DFT results

Compound & Space group & Case & Theory & Remark & Result \\
\hline
ZB indium(III) arsenide & - & Ge dopant on an In site, charge +1, no free-carrier scattering, 1e20 defects/cm³ & HSE06 (partly with r2SCAN force constants) + T-matrix and Boltzmann transport & the same calculation in r2SCAN missed its lab check on dopants that give free carriers; the defect's scattering is probably a little low & κ_L (300 K, defect IFC perturbation only) 22.9 W/m-K \\
4H-SiC & P63mc & interstitial H next to interstitial O, 4H polytype, charge 0, spin 1/2, about C1 symmetry, nucleus: C with 4 Si at 1.83 to 1.87 Å, 1.83 Å from the atom with the most spin & r2SCAN on HSE06 geometries & this charge is never the stable one & spin-up minus spin-down electron count in the atom's Voronoi cell 0.026 electrons \\